{"compound": "SrZnBiF", "space_group": "P4/nmm, no. 129", "system": "Ge replacing Bi (GeBi), substitution level 1/8", "method": "HSE06", "calculated widest gap in the density of states around E_F [eV]": 0.442, "calculated energy of the lowest unoccupied state relative to the highest occupied state [eV]": 0.000}
{"compound": "KBr3", "space_group": "R-3m", "system": "neutral Br vacancy (4-fold site), 32-atom cell, Br-rich", "method": "TM", "remark": "doubtful: it includes the strain energy of another functional's geometry", "formation energy [eV]": 1.38}